## diffusion of the interstitial F along the Σ3 (112)[1-10] symmetric tilt grain boundary in CsCl-type RuAl
DFT (PBEsol) results
remark: not checked against measurements
E_segr vs the same defect in bulk RuAl (<0 = bound): -1.29 eV